HSEsol run on Y₃AlN (#63) finished: calculated energy gap = 0.00 eV
PBEsol+SOC run on Co₃Cu (#123), (110) slab, slab thickness = 3.5 Å finished: vacuum work function = 4.81 eV